First-principles data

Within DFT-r2SCAN, orthorhombic Ag5Al3 (No. 38) is found to have a shear modulus of 40 GPa and a Young's modulus of 106 GPa.